RPBE//rev-vdW-DF2 run on SiHN(C(CH3)(NCH3))(CH3) adsorbed on the Ru(0001) surface (remark: the same calculation in rev-vdW-DF2 missed its lab check) finished: formation energy (against CH4(g), NH3(g), SiH4(g) and H2(g)) = 4.02 eV
r2SCAN+rVV10//rev-vdW-DF2 run on Rh(CO)4 adsorbed on Rh(111) (remark: the same calculation in rev-vdW-DF2 missed its lab check; a ligand is bound by another atom than usual; the slab's lower magnetic state isn't used) finished: formation energy (against Rh(s), CH4(g), H2O(g) and H2(g)) = 5.14 eV
HSE06 run on Cl on O's site in amorphous InGaZnO4 of low density (4.75 g/cm³), at an O site originally bonded to Ga at 1.82 Å, In at 2.06 Å, In at 2.11 Å, Fermi level at the conduction band minimum, against ½Cl2 and ½O2 (remark: a learned potential made the glass; not checked against measurements; one site in one model; a lower form of another sort isn't counted) finished: formation energy (charge +1) = 2.21 eV
optB88-vdW//rev-vdW-DF2 run on cyclic C(CH3)CH2CH2CH2CH2CH2 adsorbed on the Mo(110) surface (remark: the same calculation in rev-vdW-DF2 missed its lab check) finished: formation energy (against CH4(g) and H2(g)) = 4.31 eV